Computed values

Zr3PtNi2Zn3 [P-62m, no. 189] by AM05 → theoretical E_gap 0.0 eV
BeZn4SeTe4 [Imm2], +1.5% biaxial strain in the (100) plane by HSEsol → theoretical E_gap 2.1 eV